First-principles data

## bare Ru(0001) surface, reaction CH3O3S* → CH3O2S* + O* at a full inhibitor layer of methanesulfonic acid (bound by MeSO3H → CH3SO3* + ½ H2; 5.7 per nm²), A = 1.57 nm² per cell
transition-state theory on rev-vdW-DF2//r²SCAN+rVV10 results
remark: r2SCAN+rVV10 missed its lab check on layers' densities and losses; with estimated vibrations
log10 of the rate constant of the forward reaction in s⁻¹ (250 °C): 1.4

## TiN(100) (clean surface), hydridodimethylaluminium adsorbed, A = 1.16 nm² per cell
transition-state theory on optB88-vdW//r²SCAN+rVV10 results
remark: not checked against measurements
Arrhenius activation energy of molecular desorption (250 °C): 2.19 eV
log10 of the rate constant of molecular desorption in s⁻¹ (150 °C): -7.0
log10 of the rate constant of molecular desorption in s⁻¹ (250 °C): -2.0
log10 of the rate constant of molecular desorption in s⁻¹ (350 °C): 1.3
log10 of the rate constant of molecular desorption in s⁻¹ (450 °C): 3.8

## adsorbed Al monomer at a type-B step (triangular microfacet) on Cu(111)
DFT (PBEsol) results
remark: the same calculation in r2SCAN+rVV10 missed its lab check on barriers; the adatom is metastable, as it's lower once it enters or rearranges the surface
hopping barrier on the upper terrace: 0.044 eV
hopping barrier along the step's foot: 0.300 eV
barrier for descending the step by a hop, from its upper edge: 0.514 eV
Ehrlich-Schwoebel barrier by a hop (descent saddle less terrace saddle): 0.449 eV
barrier for descending the step by exchange, from its upper edge: 0.065 eV
Ehrlich-Schwoebel barrier by exchange (descent saddle less terrace saddle): 0.000 eV

## substrate-free HfO₂ film 6 cation layers thick, cut parallel to the (-111) plane of the monoclinic P21/c crystal, bare, doped with 1 Ti for Hf per 44 Å² cell, dopants in the middle layers
r²SCAN+rVV10 results
remark: not checked against measurements
solution energy (taking up rutile TiO2 and giving off monoclinic HfO2): 0.326 eV per Ti
magnitude of the change on doping in the vacuum-level step: 0.10 eV